Simulation summary

At the GGA-PBEsol level, SrPb2Te3 in P-3m1 shows a K0 of 41 GPa.
At the GGA-PBEsol level, Sc3AuO6 in P-1 shows a K0 of 177 GPa.
At the vdW-DF3-opt2 level, Cs2InBr5 in P4/mmm shows a K0 of 13 GPa.
At the MACE-MPA-0 (machine-learned potential) level, BaMgInGa3 in P3m1 shows a K0 of 33 GPa.
According to PET-OMAD-S (machine-learned potential), Zr2ZnIn in Pmmm has a K0 of 100 GPa.
According to GGA-PBEsol, La5AuSn2 in Pbam has a K0 of 51 GPa.
At the rVV10 level, Nb2MoS5Se in Cm shows a K0 of 52 GPa.
According to r²SCAN, Sr3Pd2Sn3 in C2/m has a K0 of 43 GPa.